DFT results

r2SCAN run on CsLi5Nb6O12 (P-3), (0001) surface finished: surface energy = 0.3 J/m²
r2SCAN run on tetragonal B2 Mn4 Ru1 Si1 (103) (I4/mcm, no. 140) finished: surface energy = 2.2 J/m²
r2SCAN run on orthorhombic Cr6 Fe1 Mn5 N12 (Cmmm, no. 65) finished: shear modulus = 166 GPa, Young's modulus = 408 GPa
r2SCAN run on Cs3K9B24O40Br4 (Cm) finished: density = 3.03 g/cm³, energy above competing phases = 10 meV/atom, cohesive energy = 5.99 eV/atom